Computed values

CoAlTeO6 (C2/c) by r2SCAN+U → hole mass (at 3° from c) 2.0 m_e, hole mass (along b) 5.6 m_e, hole mass (at 3° from the normal to the bc plane) 7.7 m_e
Au4ZnAl2 (Pbam) by DFT (r2SCAN) → width of hyperbolic range 0.00 eV, mean interband ε2 from 800 to 2500 nm 36
nickel vanadium selenide (Ni₃V₂Se₈) (Pbam, orthorhombic) by DFT (r2SCAN) → electron mass (along c) 0.65 m_e, electron mass (along a) 2.1 m_e, electron mass (along b) 4.0 m_e
Rb₂Al₂O(AsO₄)₂ (P1̄, triclinic) by DFT (r2SCAN) → field gradient Vzz (Rb) 4.34 ×10²¹ V/m², field gradient's asymmetry (Rb) 0.60, quadrupole coupling size (Rb) 14.0 MHz, highest NQR line (Rb) 7.42 MHz, field gradient Vzz (Al) -2.44 ×10²¹ V/m², field gradient's asymmetry (Al) 0.08